yttrium zinc selenide Y2ZnSe4 [Fd-3m] | HSE06 with spin-orbit coupling | E_g,dir − E_g (HSE06+SOC) 0.00 eV | HSE06 energy gap without minus with spin-orbit interaction 0.15 eV
strontium zinc nitride SrZn2N2 [P-3m1] | HSE06 with spin-orbit coupling | E_g,dir − E_g (HSE06+SOC) 0.00 eV | HSE06 energy gap without minus with spin-orbit interaction 0.00 eV
HgAt [I4/mmm] | HSE06 with spin-orbit coupling | E_g,dir − E_g (HSE06+SOC) 0.31 eV | HSE06 energy gap without minus with spin-orbit interaction 0.47 eV
Bi2Ge2Se5 [P-3m1] | HSE06 with spin-orbit coupling | E_g,dir − E_g (HSE06+SOC) 0.00 eV | HSE06 energy gap without minus with spin-orbit interaction 0.40 eV
bismuth magnesium telluride Bi2MgTe4 [R-3m] | HSE06 with spin-orbit coupling | E_g,dir − E_g (HSE06+SOC) 0.00 eV | HSE06 energy gap without minus with spin-orbit interaction 0.94 eV
potassium lead antimonide KPbSb [P63mc] | HSE06 with spin-orbit coupling | E_g,dir − E_g (HSE06+SOC) 0.03 eV | HSE06 energy gap without minus with spin-orbit interaction 0.38 eV
zinc-blende cadmium sulfide | HSE06 with spin-orbit coupling | E_g,dir − E_g (HSE06+SOC) 0.00 eV | HSE06 energy gap without minus with spin-orbit interaction 0.02 eV
BiTeI [P3m1] | HSE06 with spin-orbit coupling | E_g,dir − E_g (HSE06+SOC) 0.02 eV | HSE06 energy gap without minus with spin-orbit interaction 1.26 eV
α-bismuth niobate | HSE06 with spin-orbit coupling | E_g,dir − E_g (HSE06+SOC) 0.11 eV | HSE06 energy gap without minus with spin-orbit interaction 0.22 eV
Rb2NiAs2 [Cmcm] | HSE06 with spin-orbit coupling | E_g,dir − E_g (HSE06+SOC) 0.04 eV | HSE06 energy gap without minus with spin-orbit interaction 0.00 eV
calcium bismuth telluride CaBi2Te4 [R-3m] | HSE06 with spin-orbit coupling | E_g,dir − E_g (HSE06+SOC) 0.00 eV | HSE06 energy gap without minus with spin-orbit interaction 1.11 eV
Lu2Ge2As2Se3 [P-3m1] | HSE06 with spin-orbit coupling | E_g,dir − E_g (HSE06+SOC) 0.55 eV | HSE06 energy gap without minus with spin-orbit interaction 0.02 eV
ordered In0.75Ga0.25P [I-42m] | HSE06 with spin-orbit coupling | E_g,dir − E_g (HSE06+SOC) 0.00 eV | HSE06 energy gap without minus with spin-orbit interaction 0.04 eV
zinc aluminum telluride (ZnAl2Te4) [Fd-3m] | HSE06 with spin-orbit coupling | E_g,dir − E_g (HSE06+SOC) 0.05 eV | HSE06 energy gap without minus with spin-orbit interaction 0.24 eV
magnesium polonide (MgPo) [P42/mnm] | HSE06 with spin-orbit coupling | E_g,dir − E_g (HSE06+SOC) 0.00 eV | HSE06 energy gap without minus with spin-orbit interaction 0.77 eV
cesium antimonide Cs3Sb7 [R3m] | HSE06 with spin-orbit coupling | E_g,dir − E_g (HSE06+SOC) 0.10 eV | HSE06 energy gap without minus with spin-orbit interaction 0.00 eV
intermetallic Cs3Ag3Bi2 [R-3m] | HSE06 with spin-orbit coupling | E_g,dir − E_g (HSE06+SOC) 0.33 eV | HSE06 energy gap without minus with spin-orbit interaction 0.24 eV
lithium strontium arsenide Li2SrAs2 [I4/mmm] | HSE06 with spin-orbit coupling | E_g,dir − E_g (HSE06+SOC) 0.70 eV | HSE06 energy gap without minus with spin-orbit interaction 0.00 eV
ZnSc2S4 [Fd-3m] | HSE06 with spin-orbit coupling | E_g,dir − E_g (HSE06+SOC) 0.00 eV | HSE06 energy gap without minus with spin-orbit interaction 0.04 eV
Rb2Te2 [Pbam] | HSE06 with spin-orbit coupling | E_g,dir − E_g (HSE06+SOC) 0.08 eV | HSE06 energy gap without minus with spin-orbit interaction 0.05 eV
strontium silver arsenide SrAgAs [P63/mmc] | HSE06 with spin-orbit coupling | E_g,dir − E_g (HSE06+SOC) 0.00 eV | HSE06 energy gap without minus with spin-orbit interaction 0.06 eV
barium strontium calcium phosphide BaSrCaP2 [P3m1] | HSE06 with spin-orbit coupling | E_g,dir − E_g (HSE06+SOC) 0.00 eV | HSE06 energy gap without minus with spin-orbit interaction 0.00 eV
CsTl2GaF6 [F-43m] | HSE06 with spin-orbit coupling | E_g,dir − E_g (HSE06+SOC) 0.11 eV | HSE06 energy gap without minus with spin-orbit interaction 0.51 eV
magnesium cadmium tungsten oxide MgCd2WO6 [R3] | HSE06 with spin-orbit coupling | E_g,dir − E_g (HSE06+SOC) 0.15 eV | HSE06 energy gap without minus with spin-orbit interaction 0.13 eV
magnesium gallium telluride MgGa2Te4 [R-3m] | HSE06 with spin-orbit coupling | E_g,dir − E_g (HSE06+SOC) 0.00 eV | HSE06 energy gap without minus with spin-orbit interaction 0.27 eV
potassium nickel phosphide K2NiP2 [Cmcm] | HSE06 with spin-orbit coupling | E_g,dir − E_g (HSE06+SOC) 0.02 eV | HSE06 energy gap without minus with spin-orbit interaction 0.00 eV
potassium arsenide K2As [R-3m] | HSE06 with spin-orbit coupling | E_g,dir − E_g (HSE06+SOC) 0.13 eV | HSE06 energy gap without minus with spin-orbit interaction 0.08 eV
radium silver tin telluride RaAg2SnTe4 [I222] | HSE06 with spin-orbit coupling | E_g,dir − E_g (HSE06+SOC) 0.00 eV | HSE06 energy gap without minus with spin-orbit interaction -0.10 eV
potassium silver bismuth oxide KAgBi2O4 [C2/m] | HSE06 with spin-orbit coupling | E_g,dir − E_g (HSE06+SOC) 0.08 eV | HSE06 energy gap without minus with spin-orbit interaction 0.10 eV
sodium beryllium tin sulfide Na2BeSnS4 [Pc] | HSE06 with spin-orbit coupling | E_g,dir − E_g (HSE06+SOC) 0.00 eV | HSE06 energy gap without minus with spin-orbit interaction 0.01 eV
lithium bismuth telluride LiBiTe2 [R-3m] | HSE06 with spin-orbit coupling | E_g,dir − E_g (HSE06+SOC) 0.00 eV | HSE06 energy gap without minus with spin-orbit interaction 1.13 eV
copper aluminum ditelluride (CuAlTe2) [I-42d] | HSE06 with spin-orbit coupling | E_g,dir − E_g (HSE06+SOC) 0.00 eV | HSE06 energy gap without minus with spin-orbit interaction 0.22 eV